Simulation summary

Compound & Case & Theory & Remark & Distance between the projectile and the closest atom at time 1.3 fs [Å] & Distance between the projectile and the closest atom at time 8.9 fs [Å] & Distance between the projectile and the closest atom at time 16.6 fs [Å] & Distance between the projectile and the closest atom at time 26.1 fs [Å] & Distance between the projectile and the closest atom at time 29.8 fs [Å] & Distance between the projectile and the closest atom at time 64.9 fs [Å] \\
\hline
chlorinated monoclinic HfO2(-111), with 2.3 terminal Cl and 6.9 bridging Cl per nm² & one impact of a neutral 15 eV Ar atom, incident along the normal, aimed at a point 0.1 Å from the highest atom, which is Cl, on a line that passes 0.07 Å from Cl 2.1 Å above the top and 0.70 Å from Hf 0.2 Å below the top, slab at 0 K, depths below the host's highest atom, negative above it & r2SCAN molecular dynamics & one trajectory, not a mean & 3.69 & 3.04 & 2.41 & 1.85 & 1.82 & 2.99 \\